Simulation summary

Ba2SbNbO6 [P4/mmm, #123] by GGA-PBEsol => theoretical density 6.574 g/cm3, average distance from each atom to its closest neighbor 2.220 Å, lattice parameter a 4.188 Å, unit-cell parameter c 8.427 Å, average distance from the Sb site to its 6 nearest neighbors 2.155 Å
Mn4CuLiS8 [F-43m, #216] by GGA-PBE => theoretical density 3.870 g/cm3, average distance from each atom to its closest neighbor 2.311 Å, lattice parameter a 9.790 Å, average distance from the Mn site to its 6 nearest neighbors 2.347 Å
Se [C2/m, #12] by PBE+D3(BJ) => theoretical density 5.974 g/cm3, average distance from each atom to its closest neighbor 2.665 Å, lattice parameter a 6.724 Å, lattice parameter b 3.789 Å, unit-cell parameter c 5.170 Å, conventional-cell β 91.23 degrees [experimental value: Se (grey, P3121): density 4.82 g/cm³ (293 K)]
PbGeSe3 [Cm] by LDA => theoretical density 6.511 g/cm3, average distance from each atom to its closest neighbor 2.549 Å, lattice parameter a 17.46 Å, lattice parameter b 3.762 Å, unit-cell parameter c 8.692 Å, conventional-cell β 112.6 degrees
Pt6FeMn [P4/mmm, #123] by GGA-PBE => theoretical density 17.69 g/cm3, average distance from each atom to its closest neighbor 2.756 Å, lattice parameter a 5.535 Å, unit-cell parameter c 3.927 Å, average distance from the Pt site to its 12 nearest neighbors 2.770 Å
ZrTeS5 [Amm2, #38] by GGA-PBEsol => theoretical density 3.079 g/cm3, average distance from each atom to its closest neighbor 2.362 Å, lattice parameter a 4.845 Å, lattice parameter b 5.035 Å, unit-cell parameter c 16.76 Å, mean radius of the first coordination shell around the sulfur site 2.420 Å
PbSnCl4 [P2/m, #10] by rev-vdW-DF2 => theoretical density 4.247 g/cm3, average distance from each atom to its closest neighbor 2.888 Å, lattice parameter a 5.714 Å, lattice parameter b 4.299 Å, unit-cell parameter c 7.445 Å, conventional-cell β 90.00 degrees
Bi4Li12SO11 [Amm2, #38] by GGA-PBEsol => theoretical density 5.368 g/cm3, average distance from each atom to its closest neighbor 1.941 Å, lattice parameter a 3.279 Å, lattice parameter b 14.49 Å, unit-cell parameter c 14.68 Å, average distance from the Bi site to its 4 nearest neighbors 2.298 Å
TaSe4 [P4/mcc, #124] by GGA-PBE => theoretical density 7.110 g/cm3, average distance from each atom to its closest neighbor 2.610 Å, lattice parameter a 5.995 Å, unit-cell parameter c 6.457 Å, average distance from the Se site to its 5 nearest neighbors 2.808 Å
Fe2CoSr3O6 [P4/mmm, #123] by GGA-PBE => theoretical density 5.433 g/cm3, average distance from each atom to its closest neighbor 2.121 Å, lattice parameter a 3.910 Å, unit-cell parameter c 10.59 Å, average distance from the Co site to its 4 nearest neighbors 1.955 Å
Nb3Mo3C2N4 [P-3m1] by r²SCAN => theoretical density 8.361 g/cm3, average distance from each atom to its closest neighbor 2.206 Å, lattice parameter a 2.944 Å, unit-cell parameter c 17.11 Å, average distance from the Nb site to its 6 nearest neighbors 2.243 Å
Sn3AlN [Pm-3m] by GGA-PBEsol => theoretical density 6.380 g/cm3, average distance from each atom to its closest neighbor 2.541 Å, lattice parameter a 4.693 Å, average distance from the Sn site to its 2 nearest neighbors 2.346 Å
ZnCd3S4 [P3m1, #156] by GGA-PBE => theoretical density 4.479 g/cm3, average distance from each atom to its closest neighbor 2.487 Å, lattice parameter a 4.104 Å, unit-cell parameter c 13.49 Å, average distance from the S site to its 4 nearest neighbors 2.521 Å
SrGe2O5 [P-1, #2] by r²SCAN => theoretical density 5.402 g/cm3, average distance from each atom to its closest neighbor 1.867 Å, lattice parameter a 5.569 Å, lattice parameter b 5.645 Å, unit-cell parameter c 6.950 Å, average distance from the Sr site to its 6 nearest neighbors 2.527 Å
Ta3Hf3C4Ge2 [P3m1, #156] by rev-vdW-DF2 => theoretical density 10.22 g/cm3, average distance from each atom to its closest neighbor 2.167 Å, lattice parameter a 3.381 Å, unit-cell parameter c 20.88 Å, mean radius of the first coordination shell around the hafnium site 2.124 Å
Co8GeSi7 [Cm, #8] by GGA-PBEsol => theoretical density 6.704 g/cm3, average distance from each atom to its closest neighbor 2.264 Å, lattice parameter a 11.92 Å, lattice parameter b 5.818 Å, unit-cell parameter c 5.291 Å, conventional-cell β 90.03 degrees
ZnCdMgO3 [P1, #1], P1 configuration, 53% heteroatomic pairs by GGA-PBEsol => theoretical density 5.226 g/cm3, average distance from each atom to its closest neighbor 2.002 Å, lattice parameter a 6.376 Å, lattice parameter b 6.737 Å, unit-cell parameter c 8.617 Å
AlY3N4 [C2/m, #12] by GGA-PBE => theoretical density 5.443 g/cm3, average distance from each atom to its closest neighbor 2.305 Å, lattice parameter a 11.05 Å, lattice parameter b 3.333 Å, unit-cell parameter c 5.861 Å, conventional-cell β 98.82 degrees
AlGa2Pd3I2 [I-4m2, #119] by PBE+D3(BJ) => theoretical density 7.547 g/cm3, average distance from each atom to its closest neighbor 2.720 Å, lattice parameter a 3.744 Å, unit-cell parameter c 23.21 Å, average distance from the Ga site to its 10 nearest neighbors 2.761 Å
rock-salt HgS by r²SCAN => theoretical density 9.144 g/cm3, average distance from each atom to its closest neighbor 2.764 Å, lattice parameter a 5.529 Å, closest interatomic contact involving mercury 2.764 Å [experimental value: HgS (trigonal, red, P3121): density 8.1 g/cm³ (293 K)]
AuAlS3 [Cc] by GGA-PBEsol => theoretical density 5.476 g/cm3, average distance from each atom to its closest neighbor 2.354 Å, lattice parameter a 5.465 Å, lattice parameter b 11.26 Å, unit-cell parameter c 6.774 Å, conventional-cell β 111.3 degrees
NbGeO4 [P2/c, #13] by GGA-PBEsol => theoretical density 6.085 g/cm3, average distance from each atom to its closest neighbor 1.912 Å, lattice parameter a 4.595 Å, lattice parameter b 5.514 Å, unit-cell parameter c 4.945 Å, conventional-cell β 90.57 degrees
Ta3Te5Se [Cm, #8] by GGA-PBE => theoretical density 9.116 g/cm3, average distance from each atom to its closest neighbor 2.719 Å, lattice parameter a 19.72 Å, lattice parameter b 3.645 Å, unit-cell parameter c 6.388 Å, conventional-cell β 91.86 degrees
Si-III by GGA-PBE => theoretical density 2.526 g/cm3, average distance from each atom to its closest neighbor 2.334 Å, lattice parameter a 6.660 Å, closest interatomic contact involving silicon 2.334 Å [experimental value: density 2.559 g/cm³ (Si-III (gamma), cubic, metastable, after pressure release), a = 6.64 Å (dense form, cubic)]